DFT results

Crystal & Symmetry & Case & Theory & Theoretical VBM–CBM gap [eV] \\
\hline
In2Al2STe3 & P3m1 & +2% biaxial strain in the (0001) plane, other dimensions held & PBEsol+D3(BJ) & 0.4 \\